Simulation summary

Calculations on a (100)-oriented surface of NbW8 (I4/mmm) (t_film = 19.0 Å) with r²SCAN+SOC yield a density of states within about 0.2 eV of the Fermi energy of 0.544 states/eV per atom. Calculations on the (010) surface of CoCu4Al5 (C2/m) (6.0 Å film) with DFT-HSE06 yield a density of states within about 0.2 eV of the Fermi energy of 0.341 states/eV per atom. Calculations on a (001)-oriented surface of WPt8 (I4/mmm) (t_film = 3.9 Å) with optPBE-vdW yield a density of states within about 0.2 eV of the Fermi energy of 0.905 states/eV per atom. With BEEF-vdW, we obtain for the (110) surface of Sc8FeCu2 (C2/m) (13.4 Å film) a density of states within about 0.2 eV of the Fermi energy of 1.084 states/eV per atom.